DFT results

Q: What does r2SCAN give for boundary diffusion of interstitial O along the [1-10]-axis Σ3 (111) symmetric tilt grain boundary in CsCl-type IrAl (remark: not checked against measurements; some host atoms leave their sites in the lowest form)?
A: The migration activation energy Ea,m parallel to [1-10] is 0.68 eV, the migration activation energy Ea,m parallel to [11-2] is 0.68 eV and the lowest activation energy for migration along the boundary minus that in the bulk is 0.42 eV.

Q: What does r2SCAN give for zinc diffusion by exchange with a vacancy in WC in P-6m2, no. 187 (substitutional on the W site, paired with V_W) (remark: not checked against measurements; activation energies built on it missed their lab check)?
A: The migration energy in the (001) plane is 3.11 eV, the upper bound on the migration barrier for three-dimensional diffusion is 4.30 eV and the maximum saddle-point energy of the dopant-moving jumps, with the lowest dopant–vacancy pair as zero is 1.18 eV.